DFT results

Compound	Case	Functional	Remark	Result
In2O3 (Ia-3) doped with tellurium to 9.5×10²⁰ cm⁻³ (3.12% of the indium sites)	neutral impurity under periodic boundary conditions, site surrounded by 6 O, site-symmetry group 3, cell held at the undoped r2SCAN lattice, without spin-orbit coupling	HSE06 on r2SCAN geometries	not checked against measurements; another form is close in energy, and other methods may prefer it	impurity potential seen by electrons 1.21 eV from EC at a crystal momentum transfer of 0.62 Å⁻¹ (rms matrix element × V_cell) 170 eV Å³
ZnO:Sr (P6₃mc) with [Sr] = 5.9×10²⁰ cm⁻³ (1.39% of Zn sites)	periodic dopants in the neutral charge state, lattice vectors of the r2SCAN-relaxed undoped host, spin-orbit effects omitted	TASK on r2SCAN geometries	not checked against measurements	impurity potential seen by electrons 0.54 eV from EC at a crystal momentum transfer of 0.40 Å⁻¹ (rms matrix element × V_cell) 68 eV Å³
hexagonal GaN (P63mc) with Y substituting for 2.78% of the Ga atoms (1.2×10²¹ cm⁻³)	periodic dopants in the neutral charge state, lattice vectors of the r2SCAN-relaxed undoped host, spin-orbit effects omitted	LAK on r2SCAN geometries	not checked against measurements	impurity potential seen by electrons 1.21 eV from EC at a crystal momentum transfer of 0.61 Å⁻¹ (rms matrix element × V_cell) 28 eV Å³
2H-WS2 (P63/mmc) with 6.25% of the S atoms replaced by Se (2.3×10²¹ cm⁻³)	ordered uncharged dopants in a bulk layered crystal, r2SCAN+rVV10-optimized lattice of the undoped material, spin-orbit effects ignored	TASK on r2SCAN+rVV10 geometries	not checked against measurements	impurity potential seen by electrons 0.01 eV from EC at a crystal momentum transfer of 1.14 Å⁻¹ (rms matrix element × V_cell) 5 eV Å³